Calculations on TiZnCd₂ (P4/mmm) with SevenNet-l3i5 (machine-learned potential) (remark: without LO-TO splitting) yield a highest zone-center phonon frequency of 209 cm-1.
With SevenNet-0 (machine-learned potential), we obtain for Nb₄W₂RuCu (R3̄m) a lowest optical phonon at the zone centre (negative if imaginary) of 49.48 cm⁻¹.
With DFT (PBEsol), we obtain for CdZn₅SSe₅ (P3m1) (-2.4% uniaxial strain along [11-20], other dimensions held) a calculated smallest direct gap of 1.161 eV.
Calculations on Pd₂AsTe (P6̄m2) with MACE-MPA-0 (machine-learned potential) yield an elastic constant C44 of 11.43 GPa, a Poisson's ratio (Hill average) of 0.433, a longitudinal speed of sound in a polycrystal of 3.955 km/s, a transverse speed of sound in a polycrystal of 1.356 km/s and an elastic Debye temperature of 168.9 K.
With hybrid DFT (HSE06), we obtain for In₂PbS₅ (P1) (on the lattice of In2SnS5) a mean electron effective mass of 0.36 m_e.
Calculations on MgHg2Zn2Se5 (R3m) (on the lattice of CdHg2Zn2Se5) with DFT (r2SCAN) yield an elastic constant C33 of 94.03 GPa, an elastic constant C44 of 15.98 GPa, a Poisson's ratio (Hill average) of 0.333, a longitudinal speed of sound in a polycrystal of 3.545 km/s, a transverse speed of sound in a polycrystal of 1.776 km/s and an elastic Debye temperature of 198.7 K.
Calculations on NbBi₆O₁₂ (R3̄) with SevenNet-l3i5 (machine-learned potential) yield a volume of 15.6 Å³/atom.
With hybrid DFT (HSE06), we obtain for Co3Pb (Cmcm) (remark: doubtful) a volume of 15.5 Å³/atom.
With M06-SX, we obtain for Eu₂H₃I (P3̄m1) a largest spin moment on one atom of 6.791 μB.
With optB86b-vdW, we obtain for PdSi3P4 (I-42m) a calculated band gap of 0.34 eV.
With r²SCAN-L, we obtain for NbSn₂Se₃S₃ (R3) a density of states within about 0.2 eV of the Fermi level of 0.241 states/eV per atom.
Calculations on Cd₄SnS₂Se₃ (R3̄m) with DFT (PBEsol) yield a volume of 22.0 Å³/atom.
With DFT (PBEsol), we obtain for HgGeSe (Pmn2₁) (+3.6% biaxial strain in the (001) plane, other dimensions held) (remark: doubtful) a shortest distance from Ge to its first shell of neighbours of 2.603 Å.
Calculations on L12 Fe₃Ga (-0.75% uniaxial strain along [111]) with DFT-LDA yield a calculated band gap of 0.00 eV.
With r²SCANh, we obtain for K₂Fe₂AlGaH₁₂ (C2) (-1.5% biaxial strain in the (001) plane) a calculated band gap of 2.89 eV.
Calculations on Cs₂Na₂HfSe₄ (C222) with DFT (PBEsol) yield a hole mass (harmonic mean over directions) of 1.270 m_e.
Calculations on Mo3Ru3AgAl (Pmm2) with PET-MAD-S 1.6 (machine-learned potential) yield a shear modulus (Hill average) of 73.70 GPa, a Young's modulus (Hill average) of 197.5 GPa, a Poisson's ratio (Hill average) of 0.340, a longitudinal speed of sound in a polycrystal of 5.492 km/s, a transverse speed of sound in a polycrystal of 2.704 km/s and an elastic Debye temperature of 367.0 K.
Calculations on TaWMo₂Si₂Ge₆ (Imm2) with DFT (r2SCAN) yield a density of states within about 0.4 eV of the Fermi level of 0.276 states/eV per atom.
Calculations on Sn₂Ge₂SSe₃ (I4/mmm) (at 4 GPa) with DFT (PBEsol) yield a volume of 22.1 Å³/atom.
With r²SCAN+rVV10, we obtain for Sn2As2Te5 (P-3m1) (P-3m1 order with 29% unlike pairs) a volume of 29.7 Å³/atom.
With OFR2, we obtain for Hf₅Te₆Se₂ (C2/m) a density of states within about 0.4 eV of the Fermi level of 0.459 states/eV per atom.
With hybrid DFT (HSE06), we obtain for Er₂Zr₂O₇ (C2/m) a calculated band gap of 5.71 eV.
Calculations on FeGeO₂ (P4/nmm) with hybrid DFT (HSE06) (remark: not the ground state) yield a net magnetic moment of 1.00 μB/atom.
With DFT (r2SCAN), we obtain for RbAg3Cl6 (Cmmm) a calculated band gap of 0.00 eV.
Calculations on CsSnTe₂ (I4/mcm) with vdW-DF-cx yield a density of states within about 0.2 eV of the Fermi level of 0.392 states/eV per atom.
Calculations on hexagonal Laves phase Mn₂Co₃Ge (P6₃/mmc) (-1.5% biaxial strain in the (11-20) plane) with hybrid DFT (HSE06) yield a net magnetic moment of 2.23 μB/atom.
Calculations on LaAuSbBi (Pmm2) (-2% uniaxial strain along [001]) with DFT (PBEsol) yield a density of states within about 0.2 eV of the Fermi level of 0.368 states/eV per atom, an energy relative to the unstrained cell of 1.630 meV/atom and a uniaxial stress, positive in tension of -0.974 GPa.
With DFT (r2SCAN), we obtain for VPt₄Ni₃Si₄ (Pm) a density of states within about 0.4 eV of the Fermi level of 0.539 states/eV per atom.
Calculations on RbAuS₂O₈ (P1̄) with hybrid DFT (HSE06) yield a calculated smallest direct gap of 3.709 eV.
With r²SCAN+D3(BJ), we obtain for Nb2Se5 (Pmmn) a mean electron effective mass of 0.50 m_e.
With DFT-LDA, we obtain for Hf₂MoSe₃Te₃ (P3m1) (remark: doubtful: it includes the strain energy of another functional's geometry) a formation energy of -0.75 eV/atom.
With DFT (PBEsol), we obtain for Mg₄NiO₅ (C2/m) (spins parallel) a net magnetic moment of 0.20 μB/atom.